{"formula": "BaTaO3", "sg": "Pm-3m", "xc": "r2SCAN", "surface energy of the lowest termination of the easiest face [J/m²]": 0.50, "work function of the lowest termination of the easiest face [eV]": 1.51}
{"formula": "CsKNa2Li12Si4O16", "sg": "I4/m", "xc": "r2SCAN", "electronic permittivity by r2SCAN": 2.63}
{"formula": "TaRh6Zn5", "sg": "Cmmm", "case": "(010) surface", "xc": "RPBE", "adsorption energy of H by RPBE [eV]": -0.41, "adsorption energy of S by RPBE [eV]": -1.00, "adsorption energy of H less that of S by RPBE [eV]": 0.59}
{"formula": "Ba6Bi3O", "sg": "Cmc21", "xc": "r2SCAN+rVV10", "elongation of the equilibrium shape": 1, "flatness of the equilibrium shape": 1.07, "share of the equilibrium shape on its main form of face [%]": 31, "mean surface energy of the equilibrium shape [J/m²]": 0.44, "formation energy of a 5 nm particle [eV per atom]": -1.241, "sphericity of the equilibrium shape": 0.94}
{"formula": "filled skutterudite TbFe4P12", "case": "(100) surface, NSP calculation", "xc": "r2SCAN", "surface energy [J/m²]": 1.43}
{"formula": "YCu3Al2", "sg": "P6/mmm", "xc": "r2SCAN", "net magnetic moment [μB per atom]": 0.00}
{"formula": "Pt6In", "sg": "P6_3/m", "xc": "r2SCAN", "net magnetic moment [μB per atom]": 0.00}
{"formula": "K2PbTi2O6", "sg": "I4/mmm", "xc": "r2SCAN+rVV10", "formation energy [eV per atom]": -2.61}
{"formula": "Sr3SiC2O4", "sg": "Pnma", "xc": "r2SCAN", "calculated least direct gap [eV]": 4.00}
{"formula": "Ni8Al2P", "sg": "I4/mmm", "xc": "r2SCAN", "shear modulus [GPa]": 87, "Young's modulus [GPa]": 230}
{"formula": "Cu3TaSe2S2", "sg": "Cmm2", "xc": "r2SCAN", "electronic permittivity by r2SCAN": 6.22}
{"formula": "Pb2InTe2Br", "sg": "Cmcm", "xc": "HSE06", "calculated band gap [eV]": 0.49}
{"formula": "Lu4Sn3O12", "sg": "P-1", "xc": "r2SCAN", "formation energy [eV per atom]": -2.92}
{"formula": "PdThS3", "sg": "Pnma", "case": "neutral S vacancy, S-rich", "xc": "r2SCAN+rVV10", "formation energy [eV]": 2.31}
{"formula": "Mo3Ge2Si4", "sg": "Fmmm", "case": "(001) surface", "xc": "r2SCAN", "work function [eV]": 4.48}
{"formula": "LuCoSi", "sg": "Pnma", "case": "(101) surface", "xc": "RPBE", "remark": "on (101), next to Co, Lu and Si", "barrier to splitting adsorbed N2 in RPBE [eV]": 1.08, "transition-state energy for splitting N2 in RPBE [eV]": 0.14, "energy of N2's fragments side by side in RPBE [eV]": -0.48}